Simulation summary

r2SCAN+rVV10 gives the etch step *In + *PH + HCl(g) + H2O(g) → *In-Cl + *PH-H + H2O(g) (HCl splitting its H-Cl bond over In and PH, with H2O as the proton's relay) on InP(100)-(2×2), ending in P dimers with one H each (1.39 nm² cell) an indium-chlorine distance in the transition-state geometry, for the bond that forms of 2.80 Å, an oxygen-hydrogen distance in the transition-state geometry, for the bond that forms of 1.06 Å, a phosphorus-hydrogen distance in the transition-state geometry, for the bond that forms of 1.89 Å, an interatomic Cl-H distance in the activated complex (bond cleaved by the reaction) of 1.79 Å, an interatomic O-H distance in the activated complex (bond cleaved by the reaction) of 1.11 Å and a lower bound on ν‡, the imaginary frequency at the saddle point of 154 cm⁻¹.